With r²SCAN-D4/SMD//B3LYP-D4, we obtain for the aqueous cleavage of the Si-O bond of Si(OSiH3)2(OCH3)-OSiH3 (a cluster model of SiO2) by water (helped by H3PO4) (3 further explicit waters, etchant at 1 mol/L, associative path) (remark: this method missed its lab check) a ΔG(separated reactants → reactant complex) at 25 °C of 15.1 kJ/mol, a G_rel of the 1st TS (forming Si–O bond, 25 °C, zero at separated reactants) of 71.9 kJ/mol, a free energy of intermediate 1 (adduct) at 25 °C with respect to the separated reactants of 67.3 kJ/mol, a Gibbs free energy of the second transition state (H transfer) relative to the separated reactants at 25 °C of 83.4 kJ/mol, a second-intermediate free energy referenced to the free reactants (adduct, 25 °C) of 86.3 kJ/mol and a G_rel of the 3rd TS (H transfer, T = 25 °C, zero at separated reactants) of 86.0 kJ/mol. Calculations on the aqueous cleavage of the Zn-O bond of Zn(OH)(H2O)2-OZn(OH)(H2O)2 (a cluster model of an oxide of In, Ga, Zn or Sn, such as IGZO or ITO) by water (helped by NH3) (reactants plus 3 explicit H2O, etchant conc. 1 M, hydrolysis route) with PBE0-D3(BJ)/SMD//B3LYP-D4 (remark: this method missed its lab check; includes the metal's uptake of water; the metal may hold too few waters; forms with a further bridge, which can be much lower, were left out) yield a ΔG(separated reactants → reactant complex) at 25 °C of -23.7 kJ/mol, a relative Gibbs free energy of the Zn–O cleavage TS at 25 °C (separated reactants = 0) of 21.4 kJ/mol and a ΔG of the product complex vs. separated reactants (25 °C) of -6.8 kJ/mol. Calculations on the reaction in water of the HF2⁻ anion with the silicon nitride model compound Si(NH2)3-NHSi(OH)3 to break the Si–N bond (extra explicit waters: 3, etchant: 1 M, mechanism: associative) with PBE0-D3(BJ)/SMD//B3LYP-D4 (remark: this method missed its lab check) yield a ΔG(separated reactants → reactant complex) at 25 °C of -4.4 kJ/mol, a G_rel of the 1st TS (forming Si–F bond, 25 °C, zero at separated reactants) of 22.1 kJ/mol, a free energy of intermediate 1 (adduct) at 25 °C with respect to the separated reactants of -24.3 kJ/mol, a free energy of the second transition state (2 hydrogen transfers) with respect to the isolated reactants at 25 °C of 16.5 kJ/mol, a second-intermediate free energy referenced to the free reactants (adduct, 25 °C) of -17.0 kJ/mol and a G_rel of the 3rd TS (H transfer, T = 25 °C, zero at separated reactants) of -3.5 kJ/mol. With ωB97M-V/SMD//B3LYP-D4, we obtain for the reaction of Si(NHSiH3)2F-NHSiH3 (SiN cluster model) with liquid water to break the Si-N bond (in neat water with 3 additional explicit waters, associative route) (remark: this method missed its lab check) a ΔG(separated reactants → reactant complex) at 25 °C of 22.2 kJ/mol, a G_rel of the 1st TS (forming Si–O bond, 25 °C, zero at separated reactants) of 41.8 kJ/mol, a free energy of intermediate 1 (adduct) at 25 °C with respect to the separated reactants of 32.6 kJ/mol, a free energy of the second transition state (3 hydrogen transfers) with respect to the isolated reactants at 25 °C of 68.5 kJ/mol, a second-intermediate free energy referenced to the free reactants (adduct, 25 °C) of 12.2 kJ/mol and a free energy at 25 °C of the third activated complex (cleavage of the Si-N bond) with the separated reactants taken as zero of 12.5 kJ/mol. Calculations on the aqueous cleavage of the Si-P bond of SiH2(OH)-PH2 (a cluster model of phosphorus-doped silicon) by HF (3 further explicit waters, etchant at 1 mol/L, associative path) with DLPNO-CCSD(T)/CBS//B3LYP-D4 plus ωB97M-V/SMD solvation (remark: this method missed its lab check) yield a ΔG(separated reactants → reactant complex) at 25 °C of 27.1 kJ/mol, a first transition-state Gibbs energy referenced to infinitely separated reactants (silicon–fluorine bond formation and 2 hydrogen transfers, 25 °C) of 67.8 kJ/mol, a ΔG of the adduct intermediate with respect to the separate reactants at 25 °C of 59.4 kJ/mol and a ΔG of the product complex vs. separated reactants (25 °C) of -71.3 kJ/mol. Calculations on H3PO4-assisted hydrolysis of the Si–N bond in the SiCN cluster model Si(NH2)3-NHSi(CH3)3 in aqueous solution (extra explicit waters: 3, etchant: 1 M, mechanism: associative) with ωB97M-V/C-PCM//B3LYP-D4 (remark: this method missed its lab check) yield a ΔG(separated reactants → reactant complex) at 25 °C of 2.8 kJ/mol, a G_rel of the 1st TS (forming Si–O bond, 25 °C, zero at separated reactants) of 15.6 kJ/mol, a free energy of intermediate 1 (adduct) at 25 °C with respect to the separated reactants of 15.3 kJ/mol, a free energy of the second transition state (2 hydrogen transfers) with respect to the isolated reactants at 25 °C of 26.0 kJ/mol, a second-intermediate free energy referenced to the free reactants (adduct, 25 °C) of -43.8 kJ/mol and a ΔG(INT3, adduct) vs. separated reactants at 25 °C of -31.1 kJ/mol. Calculations on the aqueous oxidation of the Si-Si bond of SiH2(SiH3)-SiH3 (a cluster model of silicon) by H2O2 with HF (3 further explicit waters, etchant at 1 mol/L, its parts already together, one-step oxidation) with LC-ωPBE-D3(BJ)/SMD//B3LYP-D4 (remark: this method missed its lab check) yield a ΔG(separated reactants → reactant complex) at 25 °C of 24.8 kJ/mol, a Gibbs energy of the transition state relative to the separated reactants (2 Si-O bonds form, Si-Si breaks, O-O breaks and 2 H transfers, 25 °C) of 151.1 kJ/mol and a ΔG of the product complex vs. separated reactants (25 °C) of -460.8 kJ/mol. Calculations on the aqueous oxidation of the Si-H bond of Si(GeH3)2F-H (a cluster model of SiGe) by peracetic acid (3 further explicit waters, etchant at 1 mol/L, multistep oxidation) with LC-ωPBE-D3(BJ)/SMD//B3LYP-D4 (remark: this method missed its lab check) yield a ΔG(separated reactants → reactant complex) at 25 °C of 23.5 kJ/mol, a first transition-state Gibbs energy referenced to infinitely separated reactants (silicon–oxygen bond formation and 2 hydrogen transfers, 25 °C) of 44.3 kJ/mol, a ΔG of the adduct intermediate with respect to the separate reactants at 25 °C of 42.3 kJ/mol, a second transition-state free energy at 25 °C for oxygen–hydrogen bond formation with hydrogen transfer and cleavage of the Si–H and O–O bonds, referenced to infinitely separated reactants of 106.5 kJ/mol and a ΔG of the product complex vs. separated reactants (25 °C) of -422.7 kJ/mol. With r²SCAN-D4/SMD//B3LYP-D4, we obtain for Si(OH)3-SiH3 + OH⁻ + N(CH3)4⁺ (aqueous Si–Si cleavage, Si cluster model) (3 more waters included explicitly, 1 mol dm⁻³ etchant with its components already associated, proceeds associatively) (remark: this method missed its lab check) a ΔG(separated reactants → reactant complex) at 25 °C of -28.6 kJ/mol, a G_rel of the 1st TS (forming Si–O bond, 25 °C, zero at separated reactants) of 25.6 kJ/mol, a free energy of intermediate 1 (adduct) at 25 °C with respect to the separated reactants of 9.8 kJ/mol, a G(TS2) − G(separated reactants) for the Si–Si bond-breaking step at 25 °C of 10.8 kJ/mol, a ΔG of the second intermediate vs. separated reactants (bond broken, new group bound to the center, 25 °C) of -33.5 kJ/mol and a G_rel of the 3rd TS (H transfer, T = 25 °C, zero at separated reactants) of -34.1 kJ/mol. With ωB97M-V/SMD//B3LYP-D4, we obtain for the aqueous oxidation of the Si-Ge bond of Si(OH)3-GeH3 (a cluster model of SiGe) by peracetic acid (3 further explicit waters, etchant at 1 mol/L, multistep oxidation) (remark: this method missed its lab check) a ΔG(separated reactants → reactant complex) at 25 °C of 18.6 kJ/mol, a ΔG at 25 °C from the separated reactants to the first transition state (Si–O bond formation with hydrogen transfer) of 81.2 kJ/mol, a free energy of intermediate 1 (adduct) at 25 °C with respect to the separated reactants of 65.1 kJ/mol, a second-intermediate free energy referenced to the free reactants (adduct, 25 °C) of 44.8 kJ/mol, a Gibbs energy of the third transition state relative to the separated reactants (Ge-O forms, Si-Ge breaks, O-O breaks and H transfer, 25 °C) of 74.0 kJ/mol and a ΔG of the product complex vs. separated reactants (25 °C) of -465.9 kJ/mol. With r²SCAN-D4/SMD//B3LYP-D4, we obtain for the aqueous oxidation of the Si-Si bond of SiH(OSiH3)2-SiH3 (a cluster model of silicon's native oxide) by HO2⁻ (stepwise oxidative pathway, 1 M etchant, 3 added explicit waters) (remark: this method missed its lab check) a ΔG(separated reactants → reactant complex) at 25 °C of 27.5 kJ/mol, a ΔG of the adduct intermediate with respect to the separate reactants at 25 °C of -13.5 kJ/mol, a ΔG‡ of TS2 measured from the separated reactants at 25 °C (Si–O formation with Si–Si and O–O scission) of -10.6 kJ/mol and a ΔG of the product complex vs. separated reactants (25 °C) of -549.2 kJ/mol. With LC-ωPBE-D3(BJ)/SMD//B3LYP-D4, we obtain for the aqueous cleavage of the Si-O bond of Si(CH3)3-OSiH3 (a cluster model of a low-k organosilicate) by H2O2 (keeping its O-O bond) (extra explicit waters: 3, etchant: 1 M, mechanism: associative) (remark: this method missed its lab check) a ΔG(separated reactants → reactant complex) at 25 °C of 29.6 kJ/mol, a ΔG of the adduct intermediate with respect to the separate reactants at 25 °C of 140.3 kJ/mol and a ΔG of the product complex vs. separated reactants (25 °C) of 47.0 kJ/mol. With LC-ωPBE-D3(BJ)/SMD//B3LYP-D4, we obtain for Ge-H oxidation of Ge(GeH3)F2-H (Ge cluster model) by H2O2(aq) (stepwise oxidative pathway, 1 M etchant, 3 added explicit waters) (remark: this method missed its lab check) a ΔG(separated reactants → reactant complex) at 25 °C of 28.8 kJ/mol, a ΔG of the adduct intermediate with respect to the separate reactants at 25 °C of 49.3 kJ/mol, a free energy of the second transition state (formation of the H-O bond with cleavage of the Ge-H and O-O bonds) with respect to the isolated reactants at 25 °C of 155.4 kJ/mol and a ΔG of the product complex vs. separated reactants (25 °C) of -365.0 kJ/mol. Calculations on aqueous Ge-O scission with HF as the etching species (GeCl3-OGeH3 cluster for GeO2) (extra explicit waters: 3, etchant: 1 M, mechanism: associative) with ωB97M-V/SMD//B3LYP-D4 (remark: this method missed its lab check) yield a ΔG(separated reactants → reactant complex) at 25 °C of 34.1 kJ/mol, a first transition-state Gibbs energy referenced to infinitely separated reactants (germanium–fluorine bond formation and 2 hydrogen transfers, 25 °C) of 40.3 kJ/mol, a free energy of intermediate 1 (adduct) at 25 °C with respect to the separated reactants of 18.7 kJ/mol, a G(TS2) − G(separated reactants) for the Ge–O bond-forming and H-transfer step at 25 °C of 40.0 kJ/mol, a second-intermediate free energy referenced to the free reactants (adduct, 25 °C) of 2.3 kJ/mol and a ΔG‡ for Ge-O cleavage with H transfer via TS3 measured from the separated reactants at 25 °C of 42.9 kJ/mol. Calculations on the aqueous cleavage of the Si-C bond of Si(OH)2-CH2 in the ring Si(OH)2CH2(SiH2CH2)2 (a cluster model of SiC or SiCO) by F⁻ (3 further explicit waters, etchant at 1 mol/L, associative path) with LC-ωPBE-D3(BJ)/SMD//B3LYP-D4 (remark: this method missed its lab check) yield a ΔG(separated reactants → reactant complex) at 25 °C of 28.9 kJ/mol, a G_rel of the 1st TS (forming Si–F bond, 25 °C, zero at separated reactants) of 76.5 kJ/mol, a ΔG of the adduct intermediate with respect to the separate reactants at 25 °C of 68.2 kJ/mol, a ΔG‡(TS2) with respect to the separated reactants for Si–C scission with H transfer at 25 °C of 166.9 kJ/mol and a ΔG of the product complex vs. separated reactants (25 °C) of -38.2 kJ/mol. Calculations on the Cl2-induced oxidation in water of the Si–Ge linkage in a Si(GeH3)(OH)2–GeH3 cluster representing SiGe (single-step oxidation in 1 M etchant, 3 extra water molecules treated explicitly) with r²SCAN-D4/SMD//B3LYP-D4 (remark: this method missed its lab check) yield a ΔG(separated reactants → reactant complex) at 25 °C of 15.7 kJ/mol, a Gibbs energy of activation Δ‡G at 25 °C referenced to the separated reactants (Si–Cl and Ge–Cl bond making, Si–Ge and Cl–Cl bond breaking) of 41.1 kJ/mol and a ΔG of the product complex vs. separated reactants (25 °C) of -355.2 kJ/mol.